Relaxed structures from a DFT study of interstitial K in Ga3AlP4 (P-43m)

They can include metastable forms and reference structures, such as a clean host or a free molecule. Learned potentials proposed many of the starting structures, and made any amorphous part.

A periodic cell (Al6Ga18KP24, net moment 1 μB), relaxed in HSE06:
49
Lattice="-5.4595 -5.4595 5.4595 -5.4595 5.4595 5.4595 -5.4595 0 -10.9189" pbc="T T T"
P -6.822 1.379 -6.836
Ga -8.224 -2.741 -5.517
Al -5.432 0.054 -5.483
Ga -8.205 2.727 -5.495
P -6.711 -1.464 -4.226
P -9.561 1.349 -4.18
P -9.552 -4.077 -4.112
P -12.274 -1.356 -4.101
Ga -8.024 -0.179 -2.894
Ga -11.066 2.905 -2.897
Ga -10.923 -2.733 -2.75
Ga -2.734 0.057 -2.695
P -6.808 -4.08 -1.373
P -9.545 -1.42 -1.374
P -15.005 -1.346 -1.366
P -4.09 -1.349 -1.379
P -12.34 1.348 -1.394
P -6.737 1.35 -1.359
K -9.534 1.385 -1.385
P -9.543 4.197 -1.376
Ga -8.166 -2.734 0.002
Al -5.428 -0.004 0.013
Al -11.047 -0.149 0.126
Ga -8.022 2.905 0.148
P -1.458 -1.241 1.25
P -9.537 -4.079 1.365
P -6.814 -1.356 1.35
P -9.527 1.347 1.419
P -4.098 1.396 1.361
P -12.357 -1.448 1.454
P -6.717 4.219 1.465
Ga -5.455 -2.721 2.697
Ga -13.649 0.05 2.727
Ga -8.161 -0.011 2.745
Ga -2.759 0.049 2.74
Ga -10.879 2.72 2.745
Ga -10.863 -2.731 2.762
Ga -5.429 2.725 2.761
P -6.81 -4.042 4.089
P -9.532 -1.354 4.111
P -4.102 -1.357 4.064
P -6.812 1.373 4.086
Al -5.436 -5.406 5.417
Al -10.881 0.045 5.431
Al -5.467 -0.012 5.427
Ga -8.202 2.723 5.412
Ga -8.175 -2.72 5.472
P -9.538 1.392 6.802
Ga -8.204 -0.004 8.154

A periodic cell (Al6Ga18KP24, net moment 1 μB), relaxed in DD-RSH-CAM:
49
Lattice="-5.4595 -5.4595 5.4595 -5.4595 5.4595 5.4595 -5.4595 0 -10.9189" pbc="T T T"
P -6.818 1.375 -6.832
Ga -8.226 -2.741 -5.519
Al -5.432 0.052 -5.483
Ga -8.205 2.726 -5.495
P -6.706 -1.465 -4.232
P -9.565 1.347 -4.178
P -9.554 -4.081 -4.113
P -12.271 -1.353 -4.104
Ga -8.024 -0.182 -2.894
Ga -11.069 2.905 -2.899
Ga -10.924 -2.732 -2.751
Ga -2.736 0.058 -2.695
P -9.548 -1.416 -1.37
P -15.007 -1.341 -1.362
P -4.095 -1.344 -1.375
P -12.334 1.347 -1.391
P -6.739 1.348 -1.356
K -9.532 1.384 -1.387
P -9.547 4.191 -1.372
Ga -8.166 -2.733 0.002
Al -5.431 -0.002 0.014
Al -11.046 -0.149 0.126
Ga -8.021 2.905 0.149
P -1.457 -1.236 1.245
P -6.811 -1.353 1.347
P -9.541 -4.082 1.361
P -9.529 1.345 1.413
P -4.101 1.393 1.357
P -12.355 -1.449 1.453
P -6.712 4.224 1.464
Ga -5.454 -2.721 2.696
Ga -13.65 0.046 2.728
Ga -8.161 -0.011 2.743
Ga -2.759 0.05 2.741
Ga -10.879 2.72 2.745
Ga -10.863 -2.731 2.763
Ga -5.428 2.725 2.761
P -6.806 -4.044 4.091
P -4.106 -1.352 4.068
P -9.534 -1.349 4.115
P -12.265 1.376 4.09
P -6.809 1.369 4.088
Al -5.436 -5.404 5.418
Al -10.881 0.046 5.432
Al -5.468 -0.01 5.429
Ga -8.202 2.722 5.411
Ga -8.175 -2.72 5.472
P -9.539 1.39 6.8
Ga -8.203 -0.004 8.153
